At the r²SCAN+D3(BJ) level, Sn₂SiS₃Se₃ (space group No. 156) shows a lowest optical phonon frequency at Γ (imaginary shown as negative) of 19.38 1/cm.

According to DFT (PBEsol), Ti₂TaW₅ (space group No. 12) (+1.5% biaxial strain in the (001) plane) (remark: without LO-TO splitting) has a highest-frequency Γ mode without LO–TO splitting of 292 1/cm.